Relaxed structures from a DFT study of a free-standing (111) film of 8 cation layers cut from monoclinic (P21/c) HfO2; with 4 H2O taken up on each face per 49 Å² cell

They can include metastable forms, forms that only their symmetry keeps from distorting, and reference structures, such as a clean host or a free molecule. Many lattices were held, and may come from another functional. Learned potentials proposed many of the starting structures, and made any amorphous part.

A film (16 H, 32 Hf and 72 O atoms), relaxed in r2SCAN+rVV10:
120
Lattice="7.2621 0 0 -3.1046 6.6914 0 0 0 38.8" pbc="T T F"
H 3.796 0.946 6.982
H -0.675 4.099 7.019
H 1.683 6.45 7.065
O 4.721 0.726 7.164
H 0.941 2.825 7.33
H 2.51 2.933 7.323
O 1.777 2.275 7.374
H 4.632 3.691 7.597
O 3.863 4.269 7.698
O -0.452 3.549 7.775
H -2.027 5.756 7.886
H -0.495 1.869 8.131
O -1.223 6.112 8.312
O 1.642 5.359 8.746
O -0.335 1.132 8.763
O 3.552 2.024 9.238
Hf 1.726 1.17 9.446
Hf 5.032 0.581 9.516
Hf -0.158 4.633 9.586
Hf 3.195 4.155 9.654
O 1.273 3.16 10.059
O 5.204 4.212 10.202
O 0.055 6.545 10.463
O 3.073 5.948 10.697
O 5.494 1.637 11.217
O 1.107 0.968 11.431
O 3.255 3.366 11.682
O -0.113 4.353 11.833
Hf 5.237 3.404 12.179
Hf 1.383 2.922 12.309
Hf 6.506 0.245 12.448
Hf -0.475 6.426 12.536
O -2.36 5.484 12.89
O 1.504 6.507 13.052
O -0.46 2.197 13.301
O 2.352 1.473 13.563
O 1.839 3.945 14.01
O 4.656 3.236 14.243
O -0.402 5.555 14.478
O 3.459 6.647 14.66
Hf 1.567 5.682 15.03
Hf -2.309 5.19 15.106
Hf 6.2 2.038 15.336
Hf 2.812 2.527 15.26
O 4.302 1.068 15.699
O 0.903 2.163 15.891
O 3.108 4.49 16.117
O -1.367 3.758 16.387
O -1.828 6.249 16.789
O 0.961 5.521 17.065
O 6.268 1.139 17.282
O 2.872 2.252 17.469
Hf 0.97 1.282 17.834
Hf 4.361 0.794 17.919
Hf -0.889 4.822 18.069
Hf 2.5 4.329 18.153
O 0.6 3.361 18.516
O 4.464 4.475 18.705
O 2.512 0.095 18.924
O 2.19 6.052 19.203
O 4.846 1.858 19.595
O 0.367 1.124 19.874
O 2.571 3.435 20.093
O -0.827 4.549 20.282
Hf 4.535 3.581 20.645
Hf 0.662 3.089 20.729
Hf 5.779 0.425 20.879
Hf -1.196 6.628 20.964
O 4.163 5.659 21.329
O 3.872 0.08 21.516
O 6.075 2.39 21.733
O 1.601 1.662 22.01
O 1.142 4.153 22.41
O 3.928 3.42 22.681
O -1.13 5.748 22.907
O 5.838 0.152 23.1
Hf 4.224 5.384 23.538
Hf 0.836 5.873 23.462
Hf 2.082 2.721 23.693
Hf 5.468 2.229 23.769
O 3.576 1.264 24.138
O 0.176 2.356 24.32
O 2.38 4.675 24.555
O 5.196 3.966 24.788
O -2.578 6.438 25.235
O 0.234 5.714 25.497
O 5.532 1.404 25.746
O 2.133 2.428 25.908
Hf 0.248 1.486 26.262
Hf 3.634 0.975 26.351
Hf -1.609 4.989 26.489
Hf 1.799 4.508 26.619
O -0.113 3.558 26.966
O 3.781 4.546 27.116
O 1.771 0.252 27.367
O 1.542 6.275 27.581
O 3.963 1.964 28.101
O -0.281 1.367 28.335
O 1.833 3.7 28.596
O -1.499 4.752 28.739
Hf 3.842 3.757 29.145
Hf -0.068 3.278 29.213
Hf 5.109 0.639 29.282
Hf 1.152 0.051 29.352
O 3.484 5.888 29.561
O 3.213 0.088 30.035
O 5.394 2.552 30.053
O 0.997 1.8 30.486
H 0.269 6.042 30.666
H 1.802 2.156 30.911
O 0.228 4.363 31.023
O 3.173 3.642 31.1
H 2.405 4.221 31.202
O -2.003 5.637 31.425
H 4.526 4.979 31.476
H -1.167 5.088 31.468
O 5.419 0.495 31.635
H 5.352 1.463 31.733
H 6.343 0.275 31.818
H 0.45 3.814 31.779
